| formula | case | functional | remark | ionization energy [eV] |
|---|---|---|---|---|
| InSbSe | 2D form | LDA | doubtful | 5.38 |